{"formula": "C12H8CuIN2", "sg": "P-1", "xc": "r2SCAN+rVV10", "electrons per atom (filled shells, C 2p)": 2.5, "band centre from the valence band top (filled shells, C 2p) [eV]": -6.36, "electrons per atom (filled shells, I 5p)": 5.5, "band centre from the valence band top (filled shells, I 5p) [eV]": -2.57}
{"formula": "orthorhombic Sc4GaCBi", "sg": "Cmcm", "xc": "r²SCAN", "electrons per atom (filled shells, C 2p)": 3.5, "band centre from the Fermi level (filled shells, C 2p) [eV]": -2.98, "electrons per atom (filled shells, Bi 6s)": 1.6, "band centre from the Fermi level (filled shells, Bi 6s) [eV]": -11.71, "electrons per atom (filled shells, Bi 6p)": 4.0, "band centre from the Fermi level (filled shells, Bi 6p) [eV]": -3.20}
{"formula": "orthorhombic AcTeBr", "sg": "Pnma", "xc": "r2SCAN+rVV10", "electrons per atom (filled shells, Ac 6d)": 1.8, "electrons per atom (filled shells, Ac 5f)": 0.4, "band centre from the valence band top (filled shells, Ac 5f) [eV]": -2.70, "electrons per atom (filled shells, Te 5s)": 1.7, "band centre from the valence band top (filled shells, Te 5s) [eV]": -9.93, "electrons per atom (filled shells, Te 5p)": 4.5}
{"formula": "LaYCu3", "sg": "Cmcm", "xc": "r²SCAN", "electrons per atom (filled shells, La 5d)": 2.4, "band centre from the Fermi level (filled shells, La 5d) [eV]": -2.26, "electrons per atom (filled shells, La 4f)": 0.2, "band centre from the Fermi level (filled shells, La 4f) [eV]": -1.91, "electrons per atom (filled shells, Y 4d)": 2.1, "band centre from the Fermi level (filled shells, Y 4d) [eV]": -1.81}